First-principles data

HSE06 ΔSCF on r2SCAN+rVV10 geometries predicts that a C atom (in a molecule with no bond to the surface; bonded to H and 2 C) of intact adsorbed 2,2,6,6-tetramethyl-3,5-heptanedione (enol) on α-cristobalite SiO2(101) with OSiMe3 and OH coverages of 2.4 and 2.4 nm⁻² (adsorption density 0.61 nm⁻²) (remark: not checked against measurements; one of several forms of this termination) has a core-level C 1s binding-energy shift (relative to C bonded to H and 2 C in gaseous Hthd) of -0.05 eV.
HSE06 ΔSCF on r2SCAN+rVV10 geometries predicts that a C atom (bonded to 3 H and Al, and to Hf of the surface) of intact adsorbed AlHMe2 on hydroxylated monoclinic HfO2(-111), with 2.3 terminal OH and 2.3 bridging OH per nm² (coverage 0.76 per nm²) (remark: not checked against measurements; a bond of the surface opens) has a core-level C 1s binding-energy shift (relative to C bonded to 3 H and Al in gaseous AlHMe2) of -1.38 eV.